TeO3 [R-3c], -3% biaxial strain in the (0001) plane / DFT (r2SCAN) / E$_{strain}$ 11.70 meV per atom
mazorite (Ba$_{3}$P$_{2}$O$_{8}$), applied [1$\bar{1}$00]–[11$\bar{2}$0] shear of +2.25% / DFT (PBEsol) / E$_{strain}$ 0.737 meV per atom / shear stress τ 0.730 GPa
double perovskite NbLa$_{2}$LiO$_{6}$, applied [001]–[010] shear of +1.5% / r2SCAN+rVV10 / E$_{strain}$ 0.615 meV per atom / shear stress τ 1.035 GPa
zincblende SiGe, (111) in-plane biaxial strain of +2.4% / GFN1-xTB (tight binding) / E$_{strain}$ 12.21 meV per atom / average in-plane stress (σ$_{xx}$ + σ$_{yy}$)/2 (tensile > 0) 3.369 GPa